crystal	space group	theory	remark	result
GdPtSi	I41md	LDA+U+SOC	-	calculated band gap 0.00 eV
C₇H₆ClNO₂	P1̄, no. 2	HSE06+D3	doubtful	hole effective mass (harmonic mean over directions) 4.655 m0